{"formula": "3C-SiC", "sg": "No. 216", "case": "Be_C defect, charge q = 0, 2S = 2, n_def = 1×10²⁰ cm⁻³, T = 300 K, BTE-RTA", "xc": "r2SCAN + T-matrix and Boltzmann transport", "remark": "this method missed its lab check; leaves out scattering by the defect's spin or reorientation; may not be converged in the phonon mesh", "phonon frequency at 50% cumulative lattice thermal conductivity [THz]": 1.9, "MFP below which phonons contribute 50% of the lattice thermal conductivity [nm]": 2800}